First-principles data

formula	system	functional	remark	result
*CH3C(CH3)C(CH3)CH3 → *CH3C(CH2)C(CH3)CH3 + *H over Ru(0001)	-	rev-vdW-DF2	this method missed its lab check	energy barrier for the surface reaction from the adsorbed initial state 0.21 eV; apparent activation energy relative to the gas-phase reactant -0.98 eV
the reaction MoCp(CO)2(NO)* → Mo(CO)2(NO)* + (Cp)* on Mo(110) precovered with 1.1 (Cp) per nm²	1.75 nm² cell	optB88-vdW//rev-vdW-DF2	the same calculation in rev-vdW-DF2 missed its lab check on clean surfaces' barriers; it may split as it lands; DFT didn't follow the whole path	energy barrier for the surface reaction from the adsorbed initial state 2.67 eV